Calculated properties

| Compound | Space group | Method | Result |
|---|---|---|---|
| H$_{2}$O$_{13}$Ti$_{6}$ | C2/m, no. 12 | r²SCAN | rms displacement of H along the a axis at 298 K 0.109 angstrom; H rms displacement from equilibrium along b, ⟨u_b²⟩^(1/2), at 298 K 0.208 angstrom; rms thermal displacement of H atoms parallel to c at 298 K 0.165 angstrom |
| ZnTiNb2O8 | P2 | r²SCAN | rms displacement of Zn along the a axis at 298 K 0.085 angstrom; Zn rms displacement from equilibrium along b, ⟨u_b²⟩^(1/2), at 298 K 0.108 angstrom; rms thermal displacement of Zn atoms parallel to c at 298 K 0.073 angstrom; rms displacement of Ti along the a axis at 298 K 0.082 angstrom; Ti rms displacement from equilibrium along b, ⟨u_b²⟩^(1/2), at 298 K 0.076 angstrom; rms thermal displacement of Ti atoms parallel to c at 298 K 0.069 angstrom |
| FO$_{3}$V$_{2}$ | Cmcm, no. 63 | r2SCAN+U | rms displacement of V along the a axis at 298 K 0.058 angstrom; V rms displacement from equilibrium along b, ⟨u_b²⟩^(1/2), at 298 K 0.077 angstrom; rms thermal displacement of V atoms parallel to c at 298 K 0.059 angstrom; rms displacement of O along the a axis at 298 K 0.072 angstrom; O rms displacement from equilibrium along b, ⟨u_b²⟩^(1/2), at 298 K 0.092 angstrom; rms thermal displacement of O atoms parallel to c at 298 K 0.073 angstrom |
| CaP2N4 | Cc | r²SCAN | rms displacement of Ca along the a axis at 298 K 0.076 angstrom; Ca rms displacement from equilibrium along b, ⟨u_b²⟩^(1/2), at 298 K 0.102 angstrom; rms thermal displacement of Ca atoms parallel to c at 298 K 0.093 angstrom; rms displacement of P along the a axis at 298 K 0.058 angstrom; P rms displacement from equilibrium along b, ⟨u_b²⟩^(1/2), at 298 K 0.059 angstrom; rms thermal displacement of P atoms parallel to c at 298 K 0.056 angstrom |
| Cu$_{3}$MnSe$_{4}$ | I$\bar{4}$2m, no. 121 | r²SCAN | rms thermal displacement of Cu atoms parallel to c at 298 K 0.146 angstrom; rms vibrational amplitude of copper in a direction perpendicular to c at 298 K 0.145 angstrom; rms thermal displacement of Mn atoms parallel to c at 298 K 0.136 angstrom; rms vibrational amplitude of manganese in a direction perpendicular to c at 298 K 0.137 angstrom; rms thermal displacement of Se atoms parallel to c at 298 K 0.132 angstrom; rms vibrational amplitude of selenium in a direction perpendicular to c at 298 K 0.132 angstrom |
| Ag3GeF7 | Cm | r²SCAN | rms displacement of F along the a axis at 298 K 0.173 angstrom; F rms displacement from equilibrium along b, ⟨u_b²⟩^(1/2), at 298 K 0.180 angstrom; rms thermal displacement of F atoms parallel to c at 298 K 0.190 angstrom |
| YWN3 | Pm | r²SCAN | rms displacement of N along the a axis at 298 K 0.089 angstrom; N rms displacement from equilibrium along b, ⟨u_b²⟩^(1/2), at 298 K 0.070 angstrom; rms thermal displacement of N atoms parallel to c at 298 K 0.080 angstrom |
| Ga$_{2}$SSe$_{3}$Zn | P1, no. 1 | r²SCAN | rms displacement of Se along the a axis at 298 K 0.097 angstrom; Se rms displacement from equilibrium along b, ⟨u_b²⟩^(1/2), at 298 K 0.098 angstrom; rms thermal displacement of Se atoms parallel to c at 298 K 0.098 angstrom; rms displacement of S along the a axis at 298 K 0.101 angstrom; S rms displacement from equilibrium along b, ⟨u_b²⟩^(1/2), at 298 K 0.098 angstrom; rms thermal displacement of S atoms parallel to c at 298 K 0.094 angstrom |
| F$_{6}$FeNb | P$\bar{1}$, no. 2 | r2SCAN+U | rms displacement of Fe along the a axis at 298 K 0.114 angstrom; Fe rms displacement from equilibrium along b, ⟨u_b²⟩^(1/2), at 298 K 0.112 angstrom; rms thermal displacement of Fe atoms parallel to c at 298 K 0.105 angstrom; rms displacement of Nb along the a axis at 298 K 0.106 angstrom; Nb rms displacement from equilibrium along b, ⟨u_b²⟩^(1/2), at 298 K 0.104 angstrom; rms thermal displacement of Nb atoms parallel to c at 298 K 0.096 angstrom |
| Ge$_{2}$Nb | P6$_{2}$22, no. 180 | r²SCAN | rms thermal displacement of Nb atoms parallel to c at 298 K 0.055 angstrom; rms vibrational amplitude of niobium in a direction perpendicular to c at 298 K 0.056 angstrom; rms thermal displacement of Ge atoms parallel to c at 298 K 0.063 angstrom; rms vibrational amplitude of germanium in a direction perpendicular to c at 298 K 0.070 angstrom |
| Cu$_{2}$Se$_{3}$SiTeZn | Cm, no. 8 | r²SCAN | rms displacement of Si along the a axis at 298 K 0.089 angstrom; Si rms displacement from equilibrium along b, ⟨u_b²⟩^(1/2), at 298 K 0.092 angstrom; rms thermal displacement of Si atoms parallel to c at 298 K 0.089 angstrom; rms displacement of Te along the a axis at 298 K 0.092 angstrom; Te rms displacement from equilibrium along b, ⟨u_b²⟩^(1/2), at 298 K 0.101 angstrom; rms thermal displacement of Te atoms parallel to c at 298 K 0.098 angstrom |
| BaBe(PO4)F | Cc | r²SCAN | rms displacement of F along the a axis at 298 K 0.100 angstrom; F rms displacement from equilibrium along b, ⟨u_b²⟩^(1/2), at 298 K 0.100 angstrom; rms thermal displacement of F atoms parallel to c at 298 K 0.117 angstrom |
| BaN$_{8}$SrV$_{4}$ | P$\bar{3}$1m, no. 162 | r²SCAN | rms thermal displacement of Ba atoms parallel to c at 298 K 0.083 angstrom; rms vibrational amplitude of barium in a direction perpendicular to c at 298 K 0.090 angstrom; rms thermal displacement of Sr atoms parallel to c at 298 K 0.078 angstrom; rms vibrational amplitude of strontium in a direction perpendicular to c at 298 K 0.098 angstrom; rms thermal displacement of V atoms parallel to c at 298 K 0.068 angstrom; rms vibrational amplitude of vanadium in a direction perpendicular to c at 298 K 0.064 angstrom |
| AgAuBaGeS$_{4}$ | C2, no. 5 | r2SCAN+rVV10 | rms displacement of Au along the a axis at 298 K 0.134 angstrom; Au rms displacement from equilibrium along b, ⟨u_b²⟩^(1/2), at 298 K 0.128 angstrom; rms thermal displacement of Au atoms parallel to c at 298 K 0.110 angstrom; rms displacement of Ge along the a axis at 298 K 0.097 angstrom; Ge rms displacement from equilibrium along b, ⟨u_b²⟩^(1/2), at 298 K 0.111 angstrom; rms thermal displacement of Ge atoms parallel to c at 298 K 0.094 angstrom |
| C$_{3}$GdNa$_{3}$O$_{9}$ | Ama2, no. 40 | r²SCAN | rms displacement of Na along the a axis at 298 K 0.135 angstrom; Na rms displacement from equilibrium along b, ⟨u_b²⟩^(1/2), at 298 K 0.100 angstrom; rms thermal displacement of Na atoms parallel to c at 298 K 0.128 angstrom; rms displacement of Gd along the a axis at 298 K 0.076 angstrom; Gd rms displacement from equilibrium along b, ⟨u_b²⟩^(1/2), at 298 K 0.071 angstrom; rms thermal displacement of Gd atoms parallel to c at 298 K 0.078 angstrom |
| Ag$_{2}$GeHgS$_{3}$Te | Cm, no. 8 | r2SCAN+rVV10 | rms displacement of Ag along the a axis at 298 K 0.186 angstrom; Ag rms displacement from equilibrium along b, ⟨u_b²⟩^(1/2), at 298 K 0.221 angstrom; rms thermal displacement of Ag atoms parallel to c at 298 K 0.186 angstrom; rms displacement of Hg along the a axis at 298 K 0.156 angstrom; Hg rms displacement from equilibrium along b, ⟨u_b²⟩^(1/2), at 298 K 0.199 angstrom; rms thermal displacement of Hg atoms parallel to c at 298 K 0.172 angstrom |
| GeIrLa | I4$_{1}$md, no. 109 | r²SCAN | rms thermal displacement of La atoms parallel to c at 298 K 0.093 angstrom; rms vibrational amplitude of lanthanum in a direction perpendicular to c at 298 K 0.101 angstrom; rms thermal displacement of Ir atoms parallel to c at 298 K 0.088 angstrom; rms vibrational amplitude of iridium in a direction perpendicular to c at 298 K 0.097 angstrom; rms thermal displacement of Ge atoms parallel to c at 298 K 0.088 angstrom; rms vibrational amplitude of germanium in a direction perpendicular to c at 298 K 0.092 angstrom |
| Mn3TiS6 | R3 | r²SCAN | rms thermal displacement of Mn atoms parallel to c at 298 K 0.095 angstrom; rms vibrational amplitude of manganese in a direction perpendicular to c at 298 K 0.092 angstrom; rms thermal displacement of Ti atoms parallel to c at 298 K 0.096 angstrom; rms vibrational amplitude of titanium in a direction perpendicular to c at 298 K 0.099 angstrom; rms thermal displacement of S atoms parallel to c at 298 K 0.100 angstrom; rms vibrational amplitude of sulfur in a direction perpendicular to c at 298 K 0.092 angstrom |
| GeS$_{2}$Se$_{2}$Sr$_{2}$ | Ama2, no. 40 | r2SCAN+rVV10 | rms displacement of Sr along the a axis at 298 K 0.122 angstrom; Sr rms displacement from equilibrium along b, ⟨u_b²⟩^(1/2), at 298 K 0.121 angstrom; rms thermal displacement of Sr atoms parallel to c at 298 K 0.114 angstrom; rms displacement of Ge along the a axis at 298 K 0.093 angstrom; Ge rms displacement from equilibrium along b, ⟨u_b²⟩^(1/2), at 298 K 0.101 angstrom; rms thermal displacement of Ge atoms parallel to c at 298 K 0.091 angstrom |
| CuPtWO6 | Pc | r²SCAN | rms displacement of W along the a axis at 298 K 0.056 angstrom; W rms displacement from equilibrium along b, ⟨u_b²⟩^(1/2), at 298 K 0.056 angstrom; rms thermal displacement of W atoms parallel to c at 298 K 0.050 angstrom; rms displacement of O along the a axis at 298 K 0.081 angstrom; O rms displacement from equilibrium along b, ⟨u_b²⟩^(1/2), at 298 K 0.081 angstrom; rms thermal displacement of O atoms parallel to c at 298 K 0.070 angstrom |
| ordered Mg$_{0.5}$Zn$_{0.5}$Te | Cm, no. 8 | r2SCAN+rVV10 | rms displacement of Te along the a axis at 298 K 0.119 angstrom; Te rms displacement from equilibrium along b, ⟨u_b²⟩^(1/2), at 298 K 0.123 angstrom; rms thermal displacement of Te atoms parallel to c at 298 K 0.123 angstrom |
| Cu$_{2}$HgSSiTe$_{3}$ | Cm, no. 8 | r2SCAN+rVV10 | rms displacement of Si along the a axis at 298 K 0.099 angstrom; Si rms displacement from equilibrium along b, ⟨u_b²⟩^(1/2), at 298 K 0.098 angstrom; rms thermal displacement of Si atoms parallel to c at 298 K 0.095 angstrom; rms displacement of Te along the a axis at 298 K 0.109 angstrom; Te rms displacement from equilibrium along b, ⟨u_b²⟩^(1/2), at 298 K 0.103 angstrom; rms thermal displacement of Te atoms parallel to c at 298 K 0.109 angstrom |
| o-O$_{5}$P$_{2}$ | - | r²SCAN | rms displacement of P along the a axis at 298 K 0.078 angstrom; P rms displacement from equilibrium along b, ⟨u_b²⟩^(1/2), at 298 K 0.082 angstrom; rms thermal displacement of P atoms parallel to c at 298 K 0.100 angstrom; rms displacement of O along the a axis at 298 K 0.110 angstrom; rms thermal displacement of O atoms parallel to c at 298 K 0.117 angstrom |
| PbGa2O4 | Ama2 | r²SCAN | rms displacement of O along the a axis at 298 K 0.126 angstrom; O rms displacement from equilibrium along b, ⟨u_b²⟩^(1/2), at 298 K 0.115 angstrom; rms thermal displacement of O atoms parallel to c at 298 K 0.091 angstrom |